Simulation summary

transition-state theory on ωB97M-V//r²SCAN+rVV10 gives the reaction O-H* + AsH3 → O-AsH2* + H2 on methylated amorphous SiO₂ with 2.8 Si-CH₃/nm² and 1.4 OH/nm² (model of SiOCH) (1.45 nm² cell, gas at 10 Pa) (remark: not checked against measurements; one patch of a glass that a learned potential made; the slab may have a lower form) a log10 of the rate coefficient for desorption of the gaseous product in s⁻¹ at 250 °C of 12.4.

transition-state theory on r²SCAN+rVV10 gives the reaction N-H* + Ru(EtCp)2 → N-Ru(EtCp)* + EtCpH (Ru(EtCp)2 = bis(ethylcyclopentadienyl)ruthenium) at a full inhibitor layer of dichlorodimethylsilane (bound by SiMe2Cl2 + H* → SiC2H6Cl* + HCl; 2.6 per nm²), less one molecule per cell, on amorphous Si3N4 with 4.3 NH2 and 4.3 NH per nm² (1.16 nm² cell, gas at 10 Pa) (remark: not checked against measurements; its edge-sharing tetrahedra may be unusually reactive; one patch of a glass that a learned potential made; the slab has a lower form; with estimated vibrations) a log10 of the rate coefficient for desorption of the gaseous product in s⁻¹ at 250 °C of 8.9 and a log10 of the reaction probability per impingement at T = 250 °C of -23.3.

transition-state theory on r²SCAN+rVV10 predicts that the reaction C6H12BO3* + H* → C6H13BO3 at a full inhibitor layer of pinacolborane (bound by HBpin + H* → BC6H12O2* + H2; 3.3 per nm²) on OH-terminated amorphous HfO₂ (6.7 OH nm⁻²) (1.19 nm² cell) (remark: this method missed its lab check on layers' densities and losses; one patch of a glass that a learned potential made) has a log10 of the rate coefficient for desorption of the gaseous product in s⁻¹ at 250 °C of 4.9.

transition-state theory on r²SCAN+rVV10 gives the reaction O-H* + MoO2Cl2 → O-MoO2Cl* + HCl at a full inhibitor layer of (diethylamino)trimethylsilane (bound by SiMe3(NEt2) + H* → SiC3H9* + C4H11N; 2.7 per nm²), less one molecule per cell, on OH-terminated amorphous Al₂O₃ (7.2 OH nm⁻²) (1.11 nm² cell, gas at 10 Pa) (remark: not checked against measurements; one patch of a glass that a learned potential made; the slab has a lower form; with estimated vibrations) a log10 of the rate coefficient for desorption of the gaseous product in s⁻¹ at 400 °C of 12.8 and a log10 of the reaction probability per impingement at T = 400 °C of -4.1.

transition-state theory on ωB97M-V//r²SCAN+rVV10 gives the reaction Si-H* + AsH3 → Si-AsH2* + H2 on Si(110) slab with one H adsorbed on each Si atom of the top layer (1.25 nm² cell, gas at 10 Pa) (remark: not checked against measurements) a log10 of the rate coefficient for desorption of the gaseous product in s⁻¹ at 250 °C of 12.0.